At the vdW-DF-cx level, LiSmS$_2$ (space group #166) shows a formation energy per atom of -1.86 eV per atom.

At the r²SCAN level, TiO(OH) (space group #160) shows a formation energy per atom of -2.32 eV per atom.

At the HSE level, RbSrTaO$_4$ (space group #129) shows a formation energy per atom of -2.79 eV per atom.

According to r²SCAN, Pt2SbTe2 (space group P63/mmc) has a formation energy per atom of -0.42 eV per atom.

According to GGA-PBE, ZrWFe (space group Cmcm) has a formation energy per atom of -0.13 eV per atom.

At the r²SCAN+U level, Ca$_2$Fe$_2$O$_5$ (dicalcium ferrite) (space group #64) shows a formation energy per atom of -2.41 eV per atom. As measured, Ca2Fe2O5 (Pnma) has a formation enthalpy of -2124.2 kJ/mol (298 K).

According to r²SCAN+D4, IrTeBr (space group P63mc) has a formation energy per atom of -0.32 eV per atom.

At the r²SCAN level, Li$_3$MgTaO$_5$ (space group #2) shows a formation energy per atom of -2.77 eV per atom.

According to r²SCAN, TaB4 (space group C2/m) has a formation energy per atom of -0.34 eV per atom.

According to r²SCAN, LiFeScS3 (space group P6322) has a formation energy per atom of -1.47 eV per atom.

According to r²SCAN+U, CoPtO$_3$ (space group #12) has a formation energy per atom of -0.93 eV per atom.

At the r²SCAN+rVV10 level, PtSnTe (space group #31) shows a formation energy per atom of -0.56 eV per atom.